Computed values

r²SCAN+rVV10 run on C₅H₁₀N₂S₅ (P1̄, #2) finished: formation energy from the elements = -0.1 eV/atom
r²SCAN+rVV10 run on HgGa₂Te₃S (P1, #1) finished: formation energy from the elements = -0.4 eV/atom
r²SCAN run on Sc₃CuGa₃Ge₂ (P6̄2m, #189) finished: formation energy from the elements = -0.6 eV/atom
r²SCAN+rVV10 run on K2UZr2S6 (C2/m) finished: formation energy from the elements = -1.8 eV/atom
r²SCAN run on Ti₄Ni₃Ir (R3̄m, #166) finished: formation energy from the elements = -0.5 eV/atom
r²SCAN run on Sr₃PdAg (P2₁/c, #14) finished: formation energy from the elements = -0.4 eV/atom
r²SCAN run on SrMn₄S₈ (R3̄m, #166) finished: formation energy from the elements = -1.1 eV/atom
r²SCAN run on Ta₄AlGe (P4/mcc, #124) finished: formation energy from the elements = -0.3 eV/atom
r²SCAN run on YTaFe2 (P4/mmm) finished: formation energy from the elements = 0.2 eV/atom
r²SCAN run on ordered Ba₀.₂₅Ca₀.₇₅Au (P4/mmm, #123) finished: formation energy from the elements = -0.8 eV/atom
r²SCAN+rVV10 run on Cs₃NpCl₆ (C2/m, #12) finished: formation energy from the elements = -2.4 eV/atom
r²SCAN run on Ag₅Zn₆Al (Immm, #71) finished: formation energy from the elements = 0.0 eV/atom
r²SCAN+U+rVV10 run on Fr₂MoOCl₅ (I4mm, #107) finished: formation energy from the elements = -1.8 eV/atom
r²SCAN run on ordered Ta₀.₅Nb₀.₅W₇ (Cmmm, #65) finished: formation energy from the elements = 0.0 eV/atom
r²SCAN+rVV10 run on Rb2TlPaBr8 (P2/m) finished: formation energy from the elements = -1.5 eV/atom
r²SCAN run on Sc₄GaSnC₂ (P6̄m2, #187) finished: formation energy from the elements = -0.7 eV/atom
r²SCAN run on Ni₅S₄ (I4̄2m, #121) finished: formation energy from the elements = -0.4 eV/atom
r²SCAN run on Ca₂ScPt₄Al₃ (P4̄m2, #115) finished: formation energy from the elements = -1.1 eV/atom
r²SCAN run on MgIr6Al5 (Immm) finished: formation energy from the elements = -1.0 eV/atom
r²SCAN+rVV10 run on Fr2NaLaBr6 (Fm-3m) finished: formation energy from the elements = -2.1 eV/atom
r²SCAN run on AgBi₂F₈ (C2/m, #12) finished: formation energy from the elements = -2.2 eV/atom
r²SCAN+rVV10 run on Cs2ZnPH (P21/m) finished: formation energy from the elements = -0.5 eV/atom
r²SCAN run on Fr₃La(PO₄)₂ (P3̄m1, #164) finished: formation energy from the elements = -2.7 eV/atom
r²SCAN run on Cu₂(CH₄N₂S)(CN)₂ (P2₁, #4) finished: formation energy from the elements = 0.0 eV/atom